DFT results

Compound, Functional, Electron barrier from Hg0.0625Zn0.6875Cd0.25Se into Zn0.125Mg0.875S0.25Se0.75 [eV], Hole barrier from Hg0.0625Zn0.6875Cd0.25Se into Zn0.125Mg0.875S0.25Se0.75 [eV], Computed bandgap of Hg0.0625Zn0.6875Cd0.25Se [eV], Computed bandgap of Zn0.125Mg0.875S0.25Se0.75 [eV]
"Hg0.0625Zn0.6875Cd0.25Se–Zn0.125Mg0.875S0.25Se0.75 heterointerface, coherently strained to (001)-oriented Hg0.4375Cd0.5625S", HSE06 + spin-orbit coupling, 0.782, 0.898, 1.699, 3.378